Calculated properties

A neutral Zr-on-Hf antisite defect in MgHfZr6 [P4/mmm, #123] (calculated in a cell of 32 atoms) was studied in r2SCAN+D3(BJ)+SOC, where its DOS within ~0.4 eV of EF equals 1.133 states/eV per atom.

Within AM05, neutral C in an interstitial position in EuGe2-type barium silicide (calculated in a cell of 27 atoms) is found to have a DOS within ~0.4 eV of EF of 0.378 states/eV per atom.

Within PBEsol+SOC, ZrFe4SiGe [Cmmm] is found to have a DOS within ~0.4 eV of EF of 0.941 states/eV per atom, a maximum atom-resolved spin moment of 0.992 Bohr magnetons and a max. abs. orbital moment on a single atom of 0.036 Bohr magnetons.

Within PBEsol, a neutral H interstitial in PuO2 [Fm-3m] (24-atom cell) (remark: doubtful) is found to have a DOS within ~0.4 eV of EF of 1.152 states/eV per atom and a DOS spin polarization near EF of 100 %.

Within HSE06, S substituting for Se in In3Se2 [R-3m] (1 in 14) is found to have a DOS within ~0.4 eV of EF of 0.198 states/eV per atom.

Within PBEsol, Sn incorporated on the Hf sublattice (site 1 of 2) in Hf2CSe [R3m, #160] (1 in every 14 substituted) is found to have a DOS within ~0.4 eV of EF of 0.216 states/eV per atom.

Within r2SCAN, In8Te3Se2S3 [Cm, #8] is found to have a DOS within ~0.4 eV of EF of 0.363 states/eV per atom.

A neutral Sn-on-Mg antisite defect (8-fold site) in Mg6CoSn2 [P-62m, #189] (calculated in a cell of 27 atoms) was studied in r2SCAN, where its DOS within ~0.4 eV of EF equals 0.408 states/eV per atom, its DOS spin polarization near EF equals -13.15 %, its total spin moment per cell equals 1.02 Bohr magnetons and its maximum atom-resolved spin moment equals 0.809 Bohr magnetons.

Within HSE06, a neutral Hf vacancy in Hf2Zr5C7 [R-3m] (42-atom cell) is found to have a DOS within ~0.4 eV of EF of 0.214 states/eV per atom.

Au incorporated on the Co sublattice (6-fold site) in Hf4Co7Si6 [Im-3m, #229] (1 in every 14 substituted) was studied in r2SCAN, where its DOS within ~0.4 eV of EF equals 0.552 states/eV per atom.

PdTe (palladium monotelluride) [R-3m, #166] was studied in HSE06, where its DOS within ~0.4 eV of EF equals 0.418 states/eV per atom.

A neutral Zn-on-Sc antisite defect in Sc2RhZn [Fm-3m, #225] (calculated in a cell of 32 atoms) was studied in HSE06, where its DOS within ~0.4 eV of EF equals 0.475 states/eV per atom.

Sr3InO [Pmma] was studied in r2SCAN+D3(BJ), where its DOS within ~0.4 eV of EF equals 0.504 states/eV per atom.

Within PBEsol, a neutral Ge-on-Ca antisite defect in Ca2Pd4Ge3Si [P-4m2, #115] (calculated in a cell of 30 atoms) is found to have a DOS within ~0.4 eV of EF of 0.454 states/eV per atom.

Ag incorporated on the Cu sublattice in rhombohedral LaCuO3 (1 in every 8 substituted) was studied in HSE06, where its DOS within ~0.4 eV of EF equals 0.178 states/eV per atom.

ordered HfAs0.5P0.5 [P63/mmc, #194] was studied in rVV10, where its DOS within ~0.4 eV of EF equals 0.256 states/eV per atom.

A neutral Ag vacancy defect in BaMgAgGa [R3m, #160] (calculated in a cell of 32 atoms) was studied in PBEsol, where its DOS within ~0.4 eV of EF equals 0.649 states/eV per atom.

Within r2SCAN, Pd incorporated on the Cu sublattice (next to 1 Ag, 1 Co and 10 Cu) in CoAgCu5 [P1, #1] (1 in every 20 substituted) is found to have a DOS within ~0.4 eV of EF of 0.356 states/eV per atom, a total spin moment per cell of 0.037 Bohr magnetons and a maximum atom-resolved spin moment of 1.984 Bohr magnetons.

Zn substituting for Fe in MnFeSi2 [P4/mmm] (1 in 8) was studied in PBEsol, where its DOS within ~0.4 eV of EF equals 0.682 states/eV per atom.

Within SCAN+rVV10, Bi incorporated on the Se sublattice (site 4 of 4) in SnPtSe4 [P-3m1, #164] (1 in every 24 substituted) is found to have a DOS within ~0.4 eV of EF of 0.259 states/eV per atom.

Nb incorporated on the W sublattice in WCrFe [Imma, #74] (1 in every 12 substituted) was studied in rev-vdW-DF2, where its DOS within ~0.4 eV of EF equals 1.188 states/eV per atom.

Within HSE06, Ca substituting for Sr in SrPtPd2As [C2/m] (1 in 6) is found to have a DOS within ~0.4 eV of EF of 0.359 states/eV per atom.

Ba incorporated on the Sr sublattice in Sr2CaZn3Sn4 [C222, #21] (1 in every 6 substituted) was studied in PBEsol, where its DOS within ~0.4 eV of EF equals 0.293 states/eV per atom.

Within PBEsol, a neutral C interstitial in HfIn2 [P4/mmm] (24-atom cell) is found to have a DOS within ~0.4 eV of EF of 0.584 states/eV per atom.